Computed values

r²SCAN+rVV10 predicts that KLi2Tl3I6 [C2/m] has a calculated minimum vertical band gap in the presence of SOC of 2.60 eV.
r²SCAN+rVV10 gives the gold rhodium bromide AuRhBr4 [C2/c, no. 15] a calculated minimum vertical band gap in the presence of SOC of 1.78 eV.
r²SCAN+rVV10 gives PbCsSbBr6 [P312, no. 149] a calculated minimum vertical band gap in the presence of SOC of 2.73 eV.
r²SCAN+rVV10 predicts that gallium triiodide (GaI3) [P2_1/c, no. 14] has a calculated minimum vertical band gap in the presence of SOC of 2.20 eV.
r²SCAN+rVV10 predicts that CaLaAgTe3 [P21/m] has a calculated minimum vertical band gap in the presence of SOC of 0.99 eV.
r²SCAN predicts that Cs2PbS2O8 [R-3m, no. 166] has a calculated minimum vertical band gap in the presence of SOC of 4.28 eV.
r²SCAN+rVV10 predicts that K3TlBr4 [I4/mmm] has a calculated minimum vertical band gap in the presence of SOC of 2.99 eV.
r²SCAN predicts that the lutetium silver tungsten oxide LuAgW2O8 [C2/m, no. 12] has a calculated minimum vertical band gap in the presence of SOC of 3.22 eV.
r²SCAN gives the potassium barium tantalum oxide K2BaTa2O7 [I4/mmm, no. 139] a calculated minimum vertical band gap in the presence of SOC of 2.86 eV.
r²SCAN+rVV10 predicts that the cesium tin sulfide Cs2SnS4 [C2/m, no. 12] has a calculated minimum vertical band gap in the presence of SOC of 2.44 eV.
r²SCAN predicts that AuCs2IF8 [Immm, no. 71] has a calculated minimum vertical band gap in the presence of SOC of 2.15 eV.
r²SCAN+rVV10 gives the barium calcium antimonide Ba2CaSb2 [P2_1/c, no. 14] a calculated minimum vertical band gap in the presence of SOC of 1.58 eV.
r²SCAN+rVV10 predicts that SbH [C2/m] has a calculated minimum vertical band gap in the presence of SOC of 1.75 eV.
r²SCAN+rVV10 predicts that LiCuIn2Te4 [I-4] has a calculated minimum vertical band gap in the presence of SOC of 0.85 eV.
r²SCAN gives the tin niobium oxide Sn2Nb2O7 [Fd-3m, no. 227] a calculated minimum vertical band gap in the presence of SOC of 1.20 eV.
r²SCAN+rVV10 gives the potassium silver tin sulfide K2Ag2SnS4 [P2/c, no. 13] a calculated minimum vertical band gap in the presence of SOC of 1.83 eV.
r²SCAN+rVV10 gives Na2CdTeS [P3m1] a calculated minimum vertical band gap in the presence of SOC of 1.69 eV.
r²SCAN+rVV10 gives Sr5BaPo6 [C2/m, no. 12] a calculated minimum vertical band gap in the presence of SOC of 1.62 eV.
r²SCAN+rVV10 gives Tl2PbI4 [C2/m] a calculated minimum vertical band gap in the presence of SOC of 1.52 eV.
r²SCAN gives Ag5Au3S4 [P1] a calculated minimum vertical band gap in the presence of SOC of 1.27 eV.
r²SCAN+rVV10 predicts that C6H9Br2IN2 [P-1, no. 2] has a calculated minimum vertical band gap in the presence of SOC of 2.20 eV.
r²SCAN predicts that PbWO6Se [P-1, no. 2] has a calculated minimum vertical band gap in the presence of SOC of 3.05 eV.
r²SCAN+rVV10 predicts that the yttrium platinum iodide Y6PtI10 [P-1, no. 2] has a calculated minimum vertical band gap in the presence of SOC of 0.79 eV.
r²SCAN gives RaHfAs2O8 [C2/m, no. 12] a calculated minimum vertical band gap in the presence of SOC of 4.89 eV.
r²SCAN+rVV10 predicts that lead(II) selenide (PbSe) [I4/mmm, no. 139] has a calculated minimum vertical band gap in the presence of SOC of 0.88 eV. Experiment gives PbSe (rocksalt, Fm-3m) a smallest direct gap of 0.29 eV (300 K).
r²SCAN gives the barium lanthanum tantalum oxide Ba2LaTaO6 [Fm-3m, no. 225] a calculated minimum vertical band gap in the presence of SOC of 3.98 eV.
r²SCAN+rVV10 predicts that TaOBr2Cl [C2/m, no. 12] has a calculated minimum vertical band gap in the presence of SOC of 2.61 eV.
r²SCAN+rVV10 gives Bi2Ca6AsP [P2_1/c, no. 14] a calculated minimum vertical band gap in the presence of SOC of 1.02 eV.
r²SCAN+rVV10 predicts that the thallium calcium bromide Tl2CaBr4 [Pbam, no. 55] has a calculated minimum vertical band gap in the presence of SOC of 2.99 eV.
r²SCAN+rVV10 predicts that NaLuTe2 [P-3m1] has a calculated minimum vertical band gap in the presence of SOC of 2.03 eV.
r²SCAN+rVV10 gives ZnRbIF2 [Cmcm, no. 63] a calculated minimum vertical band gap in the presence of SOC of 3.34 eV.
r²SCAN+rVV10 predicts that C16H12N2O5Pb [C2/c, no. 15] has a calculated minimum vertical band gap in the presence of SOC of 2.22 eV.